crystal & space group & system & theory & remark & result \\
\hline
amorphous InGaZnO$_4$ cooled from the melt at 270 K/ps & - & O atom (bonded to 1 In and 2 Ga; 3.63 Å from the defect) at an O vacancy (charge +2; the missing O was bonded to 1 In, 1 Ga and 1 Zn; nearest metals Zn at 1.7 Å, In at 2.1 Å, Ga at 2.9 Å, Zn at 3.2 Å and Zn at 3.5 Å) & DFT-r2SCAN & not checked against measurements; a learned potential made the glass; includes a lasting rearrangement of the glass; without the cell's charged background, about 0.2 eV higher per unit of positive charge; with the core hole its sign may differ & O 1s binding energy shift without final-state effects, relative to the O average in the defect-free film 0.36 eV; initial-state ΔBE(O 1s) vs. the same atom without the defect 0.56 eV \\
Al$_7$BN$_8$ & Cm & $\mathrm{Ru_{B}}$ center, chemically ordered alloy & DD-RSH-CAM & - & minimum Ru–N interatomic distance in charge state +3 1.84 angstrom; off-center distance of the Ru dopant, charge state +3 0.15 angstrom; minimum Ru–N interatomic distance in charge state +2 1.85 angstrom; off-center distance of the Ru dopant, charge state +2 0.22 angstrom; minimum Ru–N interatomic distance in charge state +1 1.94 angstrom; off-center distance of the Ru dopant, charge state +1 0.24 angstrom \\
one iridium atom on free-standing graphene with a double vacancy whose 4 edge atoms are replaced by oxygen & - & at its adsorption site & r²SCAN+rVV10 & this method missed its lab check & vertical distance from the sheet midplane 2.06 angstrom \\
perovskite (SrTiO$_3$)_8 containing 4 substitutional Ca at Sr positions & - & one quasi-random cell, (001) film clamped to the lattice of SrMoO3, space group Pm, pseudocubic axes a ≤ b & DFT (LDA) & not checked against measurements; the perovskite cell's tilts and polarity may come from its cation order; for one orientation of the dopants; the cell is polar, so this may be a frozen ferroelectric's response; omits the quantum motion that keeps real SrTiO3 non-polar; includes local shifts around the defects & P$_{ion}$ (formal charges) 37.2 μC cm⁻² \\
SiBr$_2$N(CH$_3$)$_2$(ads) → N(CH$_3$)$_2$(ads) + SiBr$_2$(ads) on NbSi$_2$(10$\bar{1}$2) with Si termination & - & - & r²SCAN+rVV10//rev-vdW-DF2 & not checked against measurements & ΔE$_{rxn}$ (species adsorbed separately) 0.13 eV \\
α-Al$_2$O$_3$ (0001) (hydroxylated, bridging OH: 15.3 nm⁻²) & - & surface O atom (bonded to H and 2 Al, and to Hf of the adsorbate; donating an H bond to O; 0.1 Å above the adsorbate-free surface's top heavy atom; one of 2 alike) beside the adsorbed product of the step O-H* + Hf(OtBu)4 → O-Hf(OtBu)3* + tBuOH, coverage 0.73 × 10¹⁴ cm⁻² & PBEsol ΔSCF on r²SCAN+rVV10 geometries & its lab check passed, but had no case like this; the product may have lower forms & O 1s binding energy (referenced to the vacuum level of the adsorbate-free surface, calibrated to one measured line) 535.79 eV; XPS chemical shift of O 1s from the substrate component 1.45 eV \\
hydroxylated MgO(111), with 13.1 bridging OH per nm² & - & surface O atom (bonded to H and 3 Mg, and to Hf of the adsorbate; donating an H bond to Cl; 0.2 Å above the adsorbate-free surface's top heavy atom; one of 3 alike) beside intact adsorbed HfCl4, coverage 1.09 per nm² & HSE06 ΔSCF on r²SCAN+rVV10 geometries & its lab check passed, but had no case like this & O 1s binding energy (referenced to the vacuum level of the adsorbate-free surface, calibrated to one measured line) 534.26 eV; XPS chemical shift of O 1s from the substrate component 2.17 eV \\
Σ3(331)/(5 5 11)[1$\bar{1}$0] asymmetric tilt GB in diamond cubic Si & - & - & DFT-HSE06 & not checked against measurements; may not be converged & work of separation into two free surfaces 2.96 J/m^2 \\
HCO* → CO* + H* on the Mo/N-terminated β-Mo$_2$N(001) surface & - & - & rev-vdW-DF2 & not checked against measurements & ΔE$_{rxn}$ (species adsorbed separately) -0.16 eV \\
Ca + Mn system (two neutral atoms in free space) & - & most stable electronic state found, E = 0 for the dissociated atoms & scalar-relativistic Hartree-Fock & not checked against measurements & two-body interaction energy at 0.5 Å separation 969.9 eV; two-body interaction energy at 0.6 Å separation 542.1 eV; two-body interaction energy at 0.7 Å separation 298.4 eV; two-body interaction energy at 0.8 Å separation 177.6 eV; two-body interaction energy at 0.9 Å separation 114.1 eV; two-body interaction energy at 1 Å separation 75.66 eV \\
an O vacancy in amorphous In-Zn oxide (In:Zn = 2:1) & - & 168-atom sample no. 1 & DD-PBE0 + transition-state theory with r²SCAN prefactors & a learned potential made the glass; not checked against measurements & log₁₀(D / cm² s⁻¹) in charge state +2 at 100 °C -11.9; log₁₀(D / cm² s⁻¹) in charge state +2 at 200 °C -9.5; log₁₀(D / cm² s⁻¹) in charge state +2 at 300 °C -7.9; log₁₀(D / cm² s⁻¹) in charge state +2 at 400 °C -6.9 \\
carbon-doped oxide (SiCOH) with one CH3 per Si (amorphous Si$_{22}$C$_{22}$O$_{33}$H$_{66}$ model) & - & one triplet O2 molecule, bottleneck geometry for a single cell: centre to nearest atom of the empty glass 1.19 Å, shortest guest–glass separation O···H 2.53 Å & transition-state theory on r²SCAN+rVV10 & not checked against measurements; the glass is a bond-switching model; the search can miss sites where the gas takes an electron or reacts; what the saddle joins is unconfirmed; one of the path's saddles is unconfirmed, so the barrier may be too low; the top is approximate, as no saddle converged; uncertain by an order of magnitude or more; a real film may be far more permeable & log10(P in mol/m/s/Pa) for the given cell, dilute-gas regime, 25 °C -16.0; log10(P in mol/m/s/Pa) for the given cell, dilute-gas regime, 200 °C -15.3; log10(P in mol/m/s/Pa) for the given cell, dilute-gas regime, 400 °C -14.8 \\
decomposition of surface-bound CH$_3$CH(CH$_3$)OH to surface-bound CH$_3$CH(CH$_2$)OH and hydrogen adatom on Mo(110) & - & - & harmonic transition-state theory on rev-vdW-DF2 & this method missed its lab check on barriers & log10 of the rate constant of the forward reaction in s⁻¹ at 200 °C 6.6; log10 of the rate constant of the forward reaction in s⁻¹ at 300 °C 7.6; log10 of the rate constant of the forward reaction in s⁻¹ at 400 °C 8.3; log10 of the site-normalized backward rate constant in s⁻¹ at unit coverages, 300 °C 2.9; log10 of the reactive sticking probability at 300 °C -0.7 \\
single Cu atom adsorbed at the B step edge (triangular microfacet) of Ru(0001) & - & - & DFT-PBEsol & - & distance to the nearest Ru atom at the step's foot 2.46 angstrom; net Bader charge at the bottom of the step 0.03 e; magnitude of the Hirshfeld spin moment at the step's foot 0.00 Bohr magnetons \\
BaIn & Cmcm & structure optimized with r2SCAN, axes chosen so that b > a > c & DFT-r2SCAN & - & resistivity–mean free path product for transport along a, constant-λ approximation 57.7 ×10⁻¹⁶ Ω m²; product of bulk resistivity and electron mean free path for current along b, with constant mean free path 69.1 ×10⁻¹⁶ Ω m²; ρ₀λ product along c (constant mean free path approximation) 57.9 ×10⁻¹⁶ Ω m²; ρλ (constant λ, from direction-averaged σ) 61.1 ×10⁻¹⁶ Ω m² \\
clean tungsten (110) surface & - & reaction Hf(NMe2)4 → C8H23HfN4* + H* (by C-H scission; Hf(NMe2)4 = tetrakis(dimethylamido)hafnium) at a full inhibitor layer of benzaldehyde (bound by benzaldehyde → C7H5O* + ½ H2; 2.0 per nm²), at a gas pressure of 10 Pa, in a 1.48 nm² simulation cell & transition-state theory on optB88-vdW//r²SCAN+rVV10 & not checked against measurements; with estimated vibrations & Arrhenius activation energy at 250 °C, relative to the adsorbed state 0.54 eV; lg(k/s⁻¹) for the reaction starting from the adsorbed state, 250 °C 7.9; log10 k$_r$ (reverse reaction, k$_r$ in s⁻¹) at 250 °C 3.6; log10 γ (γ = reaction probability per collision) at 250 °C -5.9 \\
gas-phase dissociative electron attachment e⁻ + GeMe(NMe2) → Ge(NMe2) + CH3⁻ & - & - & PBE0-D3(BJ)//ωB97X-D3(BJ) & not checked against measurements & E$_{th}$ (thermochemical, 0 K) 2.72 eV \\
formation of [Ru(C$_6$H$_4$N$_3$)(H$_2$O)$_5$]⁺ from [Ru(H$_2$O)$_6$]²⁺ and C$_6$H$_4$N$_3$⁻ with release of H$_2$O in aqueous solution & - & ligand, in any protonation state: benzotriazole & PBE0-D3(BJ)/SMD//B3LYP-D4 with no outer waters & the same calculation in ωB97M-V/SMD missed its lab check; the method's mean absolute error on like measurements is 8.8 log units & log₁₀ K$_{bind}$ (25 °C) 19.2 \\
the gas-phase reaction Ru(EtCp)Et(CO)2 + NH3 → RuEt(NH2)(CO)2 + EtCpH & - & - & transition-state theory on ωB97M-V//PBE0-D3(BJ) & not checked against measurements; the saddle lies below the separated products; the barrier from the reactants' complex may be much higher & log10 of the pseudo-first-order rate coefficient (s⁻¹) at 200 °C under 100 Pa of the co-reactant -16.4; log10 of the pseudo-first-order rate coefficient (s⁻¹) at 300 °C under 100 Pa of the co-reactant -13.2; log10 of the pseudo-first-order rate coefficient (s⁻¹) at 400 °C under 100 Pa of the co-reactant -10.9 \\
Zr + Pd system (two neutral atoms in free space) & - & most stable electronic state found, E = 0 for the dissociated atoms & scalar-relativistic CCSD(T) & not checked against measurements & two-body interaction energy at 0.9 Å separation 316.9 eV; two-body interaction energy at 1 Å separation 190.1 eV; two-body interaction energy at 1.1 Å separation 116.0 eV; two-body interaction energy at 1.2 Å separation 71.40 eV; two-body interaction energy at 1.3 Å separation 43.73 eV; two-body interaction energy at 1.4 Å separation 25.94 eV \\
oxygen vacancy near the a-Al$_2$O$_3$/a-SiO$_2$ interface & - & 5.2 Å into the amorphous Al2O3 from interface 1, total charge +1, reaction: H in the O vacancy → the vacancy + H on a nearby anion & HISS + transition-state theory with a kT/h prefactor & one path at one site in one model; not checked against measurements & common logarithm of the forward rate coefficient in s⁻¹, with zero-point correction, at 125 °C -31.6; common logarithm of the forward rate coefficient in s⁻¹, with zero-point correction, at 400 °C -13.2 \\
the gas-phase dissociation TiCp(NH2)3 → Ti(NH2)3 + Cp & - & - & r²SCAN-D4//ωB97X-D3(BJ) & not checked against measurements & bond dissociation energy at 0 K 3.32 eV \\
β-Si3N4 & P63/m & Re on Si's site, net spin 1 μB at charge -4 and 2 μB at charge -5, in a metastable form at charge -5 & DD-r²SCAN & one charge is never the lowest (negative U); an unsure charge correction & transition level (-4/-5) above E$_v$ 6.32 eV; transition level (-4/-5) below E$_c$ 0.63 eV \\
freestanding anatase (I41/amd) TiO$_2$ (112) slab with 6 cation layers & - & F substituted for O at 2 F per O, 1 O replaced per 29 Å² on each face & one-shot HSE06 on r²SCAN+rVV10 orbitals and geometries & this method missed its lab check; the k-mesh can miss a band edge & bulk-referenced ionization potential (average of the two surfaces) 9.48 eV \\